Benchmark for HF (Cmc21)

Density
- calculated, r2SCAN+rVV10: 2.03 g/cm³
- calculated, r2SCAN: 1.9 g/cm³
- calculated, rev-vdW-DF2: 1.86 g/cm³
- lab: 1.658 g/cm³ (solid, 176 K)